Calculated properties

SmPd2Si [Pnma], (101) surface plane; RPBE; ΔE_H (RPBE) -0.44 eV
orthorhombic NaZr$_{3}$N$_{4}$(021) slab [Cmmm]; RPBE; ΔE_H (RPBE) -0.10 eV; ΔE_N (RPBE) 0.80 eV; RPBE adsorption energy difference E$_{ads}$(H) − E$_{ads}$(N) -0.91 eV
rhombohedral Sm$_{4}$Mg$_{3}$Al [R$\bar{3}$m]; RPBE; ΔE_H (RPBE) -0.80 eV
cubic YHf$_{3}$BN$_{3}$(100) slab [Pm$\bar{3}$m], slab: large; RPBE; ΔE_H (RPBE) -0.26 eV; ΔE_S (RPBE) -1.73 eV; RPBE adsorption energy difference E$_{ads}$(H) − E$_{ads}$(S) 1.47 eV
Dy3Cu6Sn5 [Immm]; RPBE; ΔE_H (RPBE) -0.42 eV
tetragonal Ca$_{2}$Pt$_{4}$As$_{2}$P(114) slab [I$\bar{4}$m2]; RPBE; ΔE_H (RPBE) -0.10 eV; CO adsorption energy (RPBE) -1.078 eV; H adsorption energy minus CO adsorption energy (RPBE) 0.98 eV
tetragonal Nb$_{2}$Mo [I4/mmm]; RPBE; ΔE_H (RPBE) -0.73 eV; H adsorption energy minus OH adsorption energy (RPBE) 0.55 eV
Zr$_{2}$InN MAX phase(10$\bar{1}$0) slab; RPBE; ΔE_H (RPBE) -0.57 eV; ΔE_O (RPBE) -1.81 eV; RPBE adsorption energy difference E$_{ads}$(H) − E$_{ads}$(O) 1.24 eV
hexagonal DyEr$_{3}$(0001) slab [P6$_{3}$/mmc]; RPBE; ΔE_H (RPBE) -0.93 eV
Tb4PdZn3 [P4/mmm], (104) surface; RPBE; ΔE_H (RPBE) -0.56 eV
trigonal CaAu$_{6}$Bi$_{2}$(0001) slab [P3m1]; RPBE; ΔE_H (RPBE) 0.07 eV
α-Ta$_{2}$C(01$\bar{1}$1) slab; RPBE; ΔE_H (RPBE) -1.24 eV; OH adsorption energy (RPBE) -1.705 eV; H adsorption energy minus OH adsorption energy (RPBE) 0.47 eV
tetragonal ZrNb$_{2}$(110) slab [I4/mmm], slab: large; RPBE; ΔE_H (RPBE) -0.843 eV
orthorhombic LaPdSn$_{2}$(131) slab [Cmcm]; RPBE; ΔE_H (RPBE) 0.12 eV
hexagonal MgNi$_{3}$B$_{2}$(10$\bar{1}$0) slab [P6$_{4}$22]; RPBE; ΔE_H (RPBE) -0.81 eV
cubic Pt$_{5}$Se$_{8}$ [F$\bar{4}$3m]; RPBE; ΔE_H (RPBE) -0.226 eV
monoclinic MnRuSb$_{6}$(001) slab [C2/m]; RPBE; ΔE_H (RPBE) 0.24 eV; CO adsorption energy (RPBE) -0.89 eV; H adsorption energy minus CO adsorption energy (RPBE) 1.13 eV
tetragonal YNi$_{9}$Zn$_{2}$(001) slab [P4/mbm]; RPBE; ΔE_H (RPBE) -0.38 eV
gamma-MoC(11$\bar{2}$0) slab, slab: large; RPBE; ΔE_H (RPBE) -0.69 eV
orthorhombic Zr$_{3}$Cu$_{4}$Si$_{4}$(121) slab [Immm]; RPBE; ΔE_H (RPBE) -0.323 eV; CO adsorption energy (RPBE) -1.00 eV; H adsorption energy minus CO adsorption energy (RPBE) 0.67 eV
monoclinic Pb$_{5}$TeO$_{8}$(100) slab [P2$_{1}$/c]; RPBE (remark: relaxed again to a volume 11% larger than its try's); ΔE_H (RPBE) -0.13 eV
rhombohedral Ba$_{2}$Nb$_{15}$O$_{32}$(0001) slab [R$\bar{3}$]; RPBE; ΔE_H (RPBE) -0.99 eV
cubic Ti$_{2}$NbPd(110) slab [Fm$\bar{3}$m], slab: large; RPBE; ΔE_H (RPBE) -0.85 eV; ΔE_S (RPBE) -2.927 eV; RPBE adsorption energy difference E$_{ads}$(H) − E$_{ads}$(S) 2.08 eV
vysotskite (PdS) [P4$_{2}$/m], (121) slab; RPBE; ΔE_H (RPBE) -0.34 eV; OH adsorption energy (RPBE) 0.81 eV; H adsorption energy minus OH adsorption energy (RPBE) -1.15 eV
SmNi2Sn2 [P4/nmm]; RPBE (remark: −0.64 eV and −0.40 eV on other faces); ΔE_H (RPBE) -0.73 eV
SrCu4As2 [R-3m], (10-17) surface; RPBE; ΔE_H (RPBE) -0.39 eV
orthorhombic BaRh(010) slab [Cmcm]; RPBE; ΔE_H (RPBE) -0.46 eV; CH$_{3}$ adsorption energy (RPBE) 0.76 eV; H adsorption energy minus CH$_{3}$ adsorption energy (RPBE) -1.21 eV
orthorhombic ZrTi$_{2}$O(021) slab [Cmmm]; RPBE; ΔE_H (RPBE) -1.045 eV
CuBe3S4 [I-42m], (102) surface; RPBE; ΔE_H (RPBE) -0.43 eV
orthorhombic Ho$_{2}$AlSi$_{2}$(121) slab [Immm]; RPBE; ΔE_H (RPBE) -0.42 eV
tetragonal Sr$_{2}$Pt$_{4}$SbAs$_{2}$ [I$\bar{4}$m2]; RPBE (remark: −0.26 eV on another face); ΔE_H (RPBE) -0.05 eV
monoclinic La$_{2}$AlGe$_{2}$(20$\bar{1}$) slab [C2/c]; RPBE; ΔE_H (RPBE) -0.26 eV; NH$_{2}$ adsorption energy (RPBE) -0.62 eV; H adsorption energy minus NH$_{2}$ adsorption energy (RPBE) 0.36 eV